Calculated properties

Task: estimate the vdW-DF3-opt1 result for ordered Ba0.5Sr0.5TaNO2 [Cm].
Answer: electron effective mass 0.41 m_e

Q: What does MS1 give for ordered LaSe0.75S1.25 [P1]?
A: The electron effective mass is 0.43 m_e.

Q: What does HSE12s give for InCrS3 [Cmc21]?
A: The electron effective mass is 0.99 m_e.

Q: What does r2SCAN+D3(BJ)-ATM give for a two-dimensional (2D) nanosheet of CuSe2Cl [P21/c] (3 ML)?
A: The electron effective mass is 1.02 m_e.

Task: estimate the r2SCAN result for a two-dimensional (2D) nanosheet of PbGe2Br6 [C2/m] (layer count 1).
Answer: electron effective mass 0.32 m_e

Q: What does PBEsol give for NiNbO4 [I41md] (remark: doubtful)?
A: The electron effective mass is 2.25 m_e.

Q: What does PBEsol give for SrReF6 [Fm-3m] (remark: doubtful)?
A: The electron effective mass is 3.42 m_e.

Q: What does HSE06 give for ordered Cs0.5Rb0.5VN2 [F-43m]?
A: The electron effective mass is 0.28 m_e.

Q: What does HSE06 give for ordered GaAlTe0.5Se2.5 [P1] (remark: doubtful)?
A: The electron effective mass is 0.20 m_e.

Task: estimate the mTASK result for HfSSe [C2/m].
Answer: electron effective mass 0.61 m_e

Q: What does PBEsol give for Na2AgCl3 [I4/mmm]?
A: The electron effective mass is 0.37 m_e.

Q: What does r2SCAN+rVV10 give for Ge2BiSb3Se8 [Pm] (remark: doubtful: the gap is so narrow that the bands may be inverted)?
A: The electron effective mass is 1.11 m_e.

Task: estimate the LAK result for ordered Mg0.25Cd0.125Hg0.625S [I-42m].
Answer: electron effective mass 0.14 m_e

Q: What does r2SCAN+D3(BJ) give for Ga2Te5 [I4/m]?
A: The electron effective mass is 0.19 m_e.

Task: estimate the TASK result for Lu2SnGeO7 [Imma].
Answer: electron effective mass 0.37 m_e

Q: What does SCAN give for YScTaNbO8 [P2]?
A: The electron effective mass is 2.29 m_e.

Q: What does PBEsol give for Cu2HgSiS4 [I-42m]?
A: The electron effective mass is 0.13 m_e.

Q: What does r2SCAN give for Pb5SnS4Se2 [P-3m1] (remark: doubtful)?
A: The electron effective mass is 0.16 m_e.

Task: estimate the TPSS result for WZ aluminum arsenide.
Answer: electron effective mass 0.30 m_e
As measured, AlAs (F-43m) has an electron mass of 0.35 m_e (density-of-states, approximate).

Q: What does LDA give for In3Al2NP4 [Cm]?
A: The electron effective mass is 0.08 m_e.

Task: estimate the v2-sregTM result for ScInSnF6 [P3].
Answer: electron effective mass 0.77 m_e

Task: estimate the HSE06+D3(BJ) result for a two-dimensional (2D) nanosheet of FeOCl-type zirconium nitride chloride (2 ML).
Answer: electron effective mass 0.36 m_e

Task: estimate the r2SCAN+D3(BJ) result for a two-dimensional (2D) nanosheet of ScBi2SbSe6 [Cm] (2 ML).
Answer: electron effective mass 0.23 m_e

Q: What does PBEsol give for ordered AlAs0.5Sb0.5 [Pmc21]?
A: The electron effective mass is 0.16 m_e.